Simulation summary

| compound | case | method | In–Cl distance (bond formed in the reaction) [angstrom] | Mayer bond order for the indium–chlorine bond established in the course of the reaction |
|---|---|---|---|---|
| complex of Zr(CH3)Cl3 with In(CH3)2Cl formed when ZrCl4 and In(CH3)3 exchange ligands in the gas phase | multiplicity: singlet | ωB97X-D3(BJ) | 2.55 | 0.45 |